Simulation summary

1. CrPt9Au2 in P4/mmm: r²SCAN (remark: doubtful) bulk modulus K 238 GPa
2. Al3 Co4 Si1 in P4/mmm, 10 GPa: MS-B86bl N(E) within ~0.2 eV of E_F 0.306 states/eV per atom, spin polarisation near the Fermi level 62.46 %, maximum site-projected spin moment 0.617 μB